reaction Ta(HI)N* → TaN* + HI* on N-terminated ε-TaN(10-11) / rev-vdW-DF2 (remark: this method puts whole depositions too far uphill) / reaction energy (each species adsorbed separately): -0.34 eV
loss of the cyclic C(CHCH3)CHCHCHCH ligand from adsorbed Ni(cyclo-C(CHCH3)CHCHCHCH) to the Ni(111) surface, leaving Ni* / optB88-vdW//rev-vdW-DF2 (remark: this method puts whole depositions too far uphill) / reaction energy (each species adsorbed separately): -0.01 eV